First-principles data

Q: What does M06-SX give for an As$_{Se}$ center (site 3 of 4) in triclinic Ga$_{8}$Te$_{3}$Se$_{4}$S (#1) (1 in 8) (remark: doubtful)?
A: The total spin magnetic moment of the cell is 0.500 μB and the maximum spin magnetic moment on a single atom is 0.103 μB.

Task: estimate the r²SCAN+D3(BJ)-ATM result for a P$_{Te}$ center in tetragonal hafnium telluride Hf$_{5}$Te$_{4}$ (#87) (1 in 12).
Answer: substitution energy -0.49 eV

Task: estimate the r²SCAN result for tetragonal intermetallic BaAg$_{2}$Al$_{2}$ (100) (#129) (6.9 Å film).
Answer: density of states within about 0.2 eV of the Fermi energy 0.613 states/eV per atom

Q: What does r²SCAN give for tetragonal intermetallic Ti$_{2}$VFe (#123)?
A: The single-crystal elastic constant C13 is 118.1 GPa, the single-crystal elastic constant C33 is 238.3 GPa, the single-crystal elastic constant C44 is 84.19 GPa, the polycrystalline Poisson's ratio ν (Hill average) is 0.306, the speed of sound (longitudinal, polycrystalline) is 6.683 km/s and the polycrystalline transverse sound velocity is 3.535 km/s.